Simulation summary

1. bare Ru(0001) surface, band of the rock of CH3 bonded to Ru and Si (mixed with the rock of CH3 bonded to Si; the highest in wavenumber of 3 such; one mode per cell) at the reacting site before the step Cl* + SiMe3* → SiMe3Cl (earlier: SiMe3Cl dissociates at its bond to Cl), cell area 1.0 nm²: r2SCAN+rVV10 (remark: not checked against measurements) IIR per cell (E ⊥ surface) 42 km/mol
2. TaN [P6̄m2], P diffusing interstitially, host N pushed off its site and replaced by P in the relaxed initial state: RPBE on rescaled r2SCAN geometries (remark: not checked against measurements; the small cell strains the interstitial, raising its energy; the small cell strains the saddle, raising its energy; a lower path may have been missed) Em in the (001) plane (w/o ZPE) 3.63 eV, migration energy Em within the (001) plane including r2SCAN ZPE 3.60 eV